Simulation summary

PBEsol on HSE06 geometries predicts that Os on the Mg site (Os$_{\mathrm{Mg}}$) in rock-salt MgO (charge +2, spin 1, about D4h symmetry, nucleus: Mg with 6 O at 2.04 to 2.17 Å, 3.04 Å from the atom with the most spin, mean of 8 alike) (remark: the isotropic part lacks core polarization) has an isotropic part of the ²⁵Mg hyperfine tensor of -1.42 MHz and an axial component b of the ²⁵Mg hyperfine tensor (A$_∥$ = A$_{iso}$ + 2b) of -0.21 MHz.